Calculated properties

When the band of the Si-O stretch of O bonded to Mo and Si (mixed with the Mo-O stretch of O bonded to Mo and Si; one mode per cell) at the reacting site after the step O-MoOCl3* + H2S → O-MoOCl2(SH)* + HCl (earlier: MoOCl4 binds at O-H and loses Cl as HCl) on α-cristobalite SiO₂(101) surface with 4.9 single silanol groups per nm² (simulation cell of 1.6 nm²) is calculated with rev-vdW-DF2 (remark: not checked against measurements; the product may have lower forms), the IR intensity per cell from the dynamic dipole normal to the surface is 420 km/mol.
We ran HSEsol on the Na–Na complex (Na_Zn–Na_Zn) in ZnO (zinc oxide) (minimum-energy configuration at every charge state) (remark: the pair may not be bound; not checked against measurements) and found that its lowest principal elastic dipole moment at charge -2 and E_F = E_v (positive sign: defect expands the lattice) is 8.4 eV, its median eigenvalue of P_ij for q = -2 and E_F = E_v (positive = lattice expansion) is 10.4 eV and its maximum eigenvalue of the elastic dipole tensor P_ij for q = -2 and E_F = E_VBM (positive = expansive) is 10.4 eV.
We ran r2SCAN on Al on Si's site near the interface of SiO2 on the polar faces of Al0.25Ga0.75N (1.9 Å into the amorphous SiO2 from interface 2, the N face, (000-1), of Al0.25Ga0.75N against SiO2, at a site bonded to 1 N + 3 O) (remark: one site in one model; shallow levels aren't counted; includes a wider rearrangement of the stack) and found that its stable defect charge at E_F − E_V = 0, with E_V that of Al₀.₂₅Ga₀.₇₅N is 1 e and its equilibrium charge state with E_F at the conduction band edge of Al₀.₂₅Ga₀.₇₅N is -1 e.
When an O atom (bonded to 3 Ga; 3.37 Å from the defect) at interstitial H (charge -1; as H on metal; nearest metals Ga at 1.5 Å, Ga at 2.7 Å, Ga at 2.8 Å, Ga at 3.2 Å and Zn at 3.4 Å) in amorphous oxide of Ga and Zn in the atomic ratio 5:1 is calculated with r2SCAN (remark: such values missed their lab check; a learned potential made the glass; usually not the lowest form at this charge), the ¹⁷O quadrupolar coupling constant C_Q is 5.85 MHz and the EFG tensor asymmetry is 0.50.
We ran harmonic transition-state theory on rev-vdW-DF2 on splitting of CHCHCCHCHCHCC* into co-products CHCCHCHCHCC* and CH* on the (100) face of rhodium (remark: this method missed its lab check on barriers) and found that its log₁₀ of the forward rate constant k_f (s⁻¹) at 200 °C is 2.0, its log₁₀ of the forward rate constant k_f (s⁻¹) at 300 °C is 4.1, its log₁₀ of the forward rate constant k_f (s⁻¹) at 400 °C is 5.5 and its log10 of the site-normalized backward rate constant in s⁻¹ at unit coverages, 300 °C is -1.8.
When a Zn atom (bonded to 4 O; 2.79 Å from the defect) at an O vacancy (charge +2; the missing O was bonded to 1 In and 2 Ga; nearest metals Ga at 2.3 Å, Ga at 2.4 Å, In at 2.6 Å, Zn at 2.8 Å and Ga at 3.1 Å) in a-InGaZnO (In:Ga:Zn = 2:3:1) is calculated with r2SCAN (remark: not checked against measurements; a learned potential made the glass; includes a lasting rearrangement of the glass; without the cell's charged background, about 0.2 eV higher per unit of positive charge; with the core hole its sign may differ), the Zn 1s BE shift (initial state only) vs. mean Zn BE of the defect-free film is -0.10 eV and the ΔE_B(Zn 1s, initial state) with respect to the same site in the defect-free cell is -0.12 eV.
We ran r2SCAN on HSE06 geometries on a Mo-for-Ga substitution in monoclinic gallium oxide (charge +1, spin 1, on the Ga site with 6 O at a mean 2.00 Å, about C1 symmetry, nucleus: Ga with 4 O at 1.83 to 1.85 Å, 3.38 Å from the atom with the most spin) (remark: the isotropic part lacks core polarization; in a test radical the isotropic part was over 25% off the all-electron value) and found that its isotropic hf interaction constant a of ⁶⁹Ga is 36.8 MHz and its b(⁶⁹Ga) (axial hf term, A∥ = a + 2b) is 1.55 MHz.
When a Si atom (in C2H6FSi; bonded to F and 2 C, and to 2 Mo of the surface) of reacted SiMe3F (split into C2H6FSi (on Mo) and CH3 (on Mo)) on Mo(110) (clean surface) (adsorbed at a surface density of 0.89 × 10¹⁴ per cm²) is calculated with PBEsol ΔSCF on r2SCAN+rVV10 geometries (remark: its lab check passed, but had no case like this; other products may be lower), the Si 2p3/2 binding energy (referenced to the Fermi level, calibrated to one measured line) is 100.61 eV.
When C on O's site with added H near the interface of amorphous Al2O3 on amorphous InGaZnO4 (6.3 Å into the amorphous InGaZnO4 from interface 2) is calculated with HSE06 (remark: one site in one model; the passivant doesn't stay bonded at the defect; the defect moves or rebonds away from this site; its depth differs with its charge), the total spin moment in charge state +7 is 0.00 μ_B.
We ran LAK ΔSCF on r2SCAN geometries on an O atom (neighbours Zn at 1.93 Å (which has 4 O), Zn at 2.03 Å (3 O), Zn at 2.03 Å (4 O), Zn at 2.08 Å (5 O); 3.26 Å from the defect) at an O vacancy holding one H (charge -1; as H on metal; the missing O was bonded to 1 In, 1 Ga and 2 Zn; nearest metals Zn at 1.6 Å, Zn at 1.8 Å, Ga at 2.2 Å, In at 2.3 Å and Zn at 2.6 Å) in a-InGaZnO (In:Ga:Zn = 1:3:6) (remark: not checked against measurements; a learned potential made the glass; it may ionize in a larger cell; metals trap two of the electrons, and in HSE06 such forms are almost never as stable as charge +1; without the cell's charged background, about 0.2 eV higher per unit of positive charge) and found that its O 1s chemical shift in binding energy, referenced to the average of all O sites in the defect-free film is -0.77 eV.
We ran r2SCAN ΔSCF on r2SCAN+rVV10 geometries on a surface P atom (bonded to 3 In, and to Si of the adsorbate; 0.3 Å below the adsorbate-free surface's top heavy atom) beside the adsorbed product of the step Si2Cl6 → SiCl3* + SiCl3* (SiCl3 = trichlorosilyl) on bare InP(110) surface (adsorbed at a surface density of 0.68 × 10¹⁴ per cm²) (remark: its lab check passed, but had no case like this; the product may have lower forms) and found that its binding energy E_b of the phosphorus 2p3/2 level with respect to the vacuum level of the surface without adsorbates (calibrated to one measured line) is 134.17 eV, its ΔBE(P 2p3/2) vs. the substrate peak is 0.85 eV, its initial-state P 2p3/2 chemical shift referenced to the substrate signal is 0.55 eV and its relaxation contribution to the P 2p3/2 chemical shift with respect to the substrate peak is 0.30 eV.
We ran RPBE + transition-state theory with a kT/h prefactor on an O vacancy near the interface of HfO2/SiO2 on Si(001) (model 2) (0.5 Å into the Si from interface 1, the upper (001) face of Si against SiO2, total charge 0, reaction: Si-Si + H2O → Si-OH + H-Si) (remark: one path at one site in one model; not checked against measurements) and found that its log10(k_f/s⁻¹) with zero-point energy correction at 125 °C is -5.8, its log10(k_f/s⁻¹) with zero-point energy correction at 400 °C is 2.1, its log10 k_r (s⁻¹, ZPE-corrected, T = 125 °C) is -5.5 and its log10 k_r (s⁻¹, ZPE-corrected, T = 400 °C) is 2.3.
We ran r2SCAN+rVV10//rev-vdW-DF2 on the reaction Ir(CH2CHCHCH2)(Cp)* → Ir(cyclo[CCHCHCHCH])(CH2CHCHCH2)* + H* on Ir(111) precovered with 5.6 NH per nm² (A = 1.61 nm²) (remark: the same calculation in rev-vdW-DF2 missed its lab check on clean surfaces' barriers; the layer has a lower arrangement that the search missed; counts from the reactant's rearranged layer; the top may be too high, as its layer is in a higher form than the reactant's; the search may have missed a lower arrangement of the layer; it binds differently on the clean surface) and found that its TS energy shift, covered minus clean surface, gas-referenced is 0.39 eV.
We ran HSE06 on r2SCAN geometries on As on Ga's site at the Ga core of the Lomer edge dislocation in GaP (F-43m) (Burgers vector 1/2⟨110⟩, line along ⟨110⟩, glide plane (001), core structure: 5/7 ring, one defect per 15.4 Å of line) (remark: not checked against measurements; the crystal between the cell's cores is strongly sheared) and found that its lowest-formation-energy charge state in the dislocation core, E_F at midgap is 2 e, its equilibrium charge state q in the bulk for E_F = E_VBM + E_g/2 is 1 e, its charge transition level ε(+2/+1) in the bulk, relative to the VBM is 0.80 eV, its charge transition level ε(+1/0) in the bulk, relative to the VBM is 1.19 eV and its charge transition level ε(0/-1) in the bulk, relative to the VBM is 2.19 eV.
When a Hf atom (in C6H16HfN2; bonded to 2 N, and to 4 O of the surface) of the adsorbed product of the step O-H* + O-Hf(NEtMe)3* → (O)2Hf(NEtMe)2* + HNEtMe (earlier: Hf(NEtMe)4 binds at O-H and loses NEtMe as HNEtMe) on surface-hydroxylated m-ZrO₂(1̄11) (4.5 OH_br/nm²) (adsorbed at a surface density of 0.75 × 10¹⁴ per cm²) is calculated with HSE06 ΔSCF on r2SCAN+rVV10 geometries (remark: not checked against measurements; the product may have lower forms; less sure for a transition metal in a compound), the Hf 4f7/2 binding energy shift relative to Hf bonded to 4 N in gas-phase Hf(NEtMe)4 is -0.25 eV.
When the reaction HCOOH* → HCO* + OH* on Ru(10-15) precovered with 1.8 (Cp) per nm² (1.69 nm² cell) is calculated with r2SCAN+rVV10//rev-vdW-DF2 (remark: the same calculation in rev-vdW-DF2 missed its lab check on clean surfaces' barriers; any barrier to entering the layer is left out), the E_TS − E(gas-phase reactant) is -0.98 eV.
We ran r2SCAN+rVV10 on the etch step (*N)2(*NH)SiH + HF(g) + HF(g) → (*N)(*NH)SiHF + *NH + HF(g) (HF breaking the Si-N back bond (to *N), with a second HF as the proton's relay) on β-Si₃N₄(0001) surface with 6.0 Si-H and 6.0 NH groups per nm² (in-plane cell area of 1.50 nm²) (remark: not checked against measurements; a better way to the gas may need less) and found that its desorption energy E_des of the volatile product is 0.40 eV.
When an O atom (neighbours Zn at 1.80 Å (which has 3 O), Ga at 1.91 Å (4 O), Zn at 2.08 Å (4 O); 2.21 Å from the defect) at an O vacancy (charge +2; the missing O was bonded to 1 Ga and 3 Zn; nearest metals Ga at 2.0 Å, Zn at 2.1 Å, Zn at 2.6 Å, Zn at 2.7 Å and Ga at 3.2 Å) in amorphous Ga-Zn oxide (Ga:Zn = 1:5) (1 eV broadening, energy scale calibrated to ZnO's measured peak) is calculated with LAK with a full core hole on r2SCAN geometries (remark: not checked against measurements; a learned potential made the glass), the cross section at the 1st of 4 maxima in the O K-edge NEXAFS spectrum is 1.04 Mb, the σ_abs at O K-edge peak 2 of 4 is 0.91 Mb, the peak absorption cross section σ_peak at the oxygen K edge (3rd peak out of 4) is 0.49 Mb and the O K-edge XAS intensity at the top of peak 4 of 4 (as a cross section) is 0.60 Mb.
When DB_As (back bonds to two Ga and one In) near the interface of Al₂O₃ with (110)-oriented In₀.₅Ga₀.₅As (1.0 Å into the In0.5Ga0.5As from interface 1, the upper (110) face of In0.5Ga0.5As against Al2O3, total charge 0, reaction: As• + NH3 → As-NH2 + H) is calculated with HSE06 + transition-state theory with a kT/h prefactor (remark: one path at one site in one model; the released atom ends up bonded, not free; an end point may not be fully relaxed; more than one step, with one saddle converged; not checked against measurements), the log10 k_r (s⁻¹, ZPE-corrected, T = 125 °C) is 3.5 and the log10 k_r (s⁻¹, ZPE-corrected, T = 400 °C) is 7.5.
We ran r2SCAN on HSE06 geometries on the Sc–C complex (Sc_Al–C_N) in AlN (aluminum nitride) (charge 0, spin 1/2, about C3v symmetry, nucleus: C with 3 Al at 1.94 to 1.95 Å and 1 Sc at 2.12 Å, part of the defect and with the most spin) and found that its local spin population from Voronoi analysis is 0.671 electrons.
When the gas-phase dissociative ionization e⁻ + Sc(OH)(OEt)2 → Sc(OH)(OEt) + OEt⁺ (rearranged) + 2 e⁻ is calculated with CCSD(T)//ωB97X-D3(BJ) (remark: not checked against measurements), the thermodynamic threshold energy at 0 K is 11.37 eV.
When a Cl atom (in AlCl2; bonded to Al) of the adsorbed product of the step AlCl3 → AlCl2* + Cl* on Al(111) (clean surface) (adsorbed at a surface density of 0.91 × 10¹⁴ per cm²) is calculated with r2SCAN+rVV10 (remark: the product may have lower forms), the Cl-Al bond distance is 2.10 angstrom and the height z (z = 0 at the top heavy atom of the adsorbate-free surface) is 3.9 angstrom.
We ran HSE06 on r2SCAN geometries on an O atom (bonded to 1 In, 1 Ga and 1 Zn; 2.79 Å from the defect) at an O vacancy (charge +2; the missing O was bonded to 4 In; nearest metals In at 2.3 Å, In at 2.4 Å, In at 2.5 Å, In at 2.6 Å and Ga at 3.5 Å) in a-InGaZnO (In:Ga:Zn = 3:1:2) (remark: such values missed their lab check; a learned potential made the glass) and found that its ¹⁷O quadrupolar coupling constant C_Q is 5.76 MHz.
When an ordered monolayer of the phosphonic acid C18H39O3P (R-PO(OH)2 → RPO3H* + ½ H2, R = octadecyl) on bare W(110) (3.54 molecules per nm², 1 per cell) is calculated with r2SCAN+rVV10 on rev-vdW-DF2 geometries (remark: not checked against measurements), the SAM formation energy per molecule vs the unfunctionalized surface and gas-phase precursor (negative if exothermic) is -4.27 eV and the WF of the uncoated surface is 5.01 eV.